DFT results

amorphous InGaZnO4 (cooled at 270 K/ps), O atom (neighbours Ga at 1.90 Å (which has 3 O), Zn at 1.97 Å (5 O), Ga at 2.02 Å (4 O), In at 2.19 Å (6 O); 3.03 Å from the defect) at an O vacancy (charge +1; the missing O was bonded to 2 In and 1 Ga; nearest metals Ga at 1.8 Å, In at 2.0 Å, In at 2.5 Å, Ga at 3.5 Å and In at 3.5 Å)
functional: LAK on r2SCAN geometries
remark: a learned potential made the glass; this form is never the stable one in HSE06
site-projected s spin magnetisation (PAW sphere): 0.005 electrons
p contribution to the atom's net spin in its projector augmented-wave (PAW) sphere: 0.044 electrons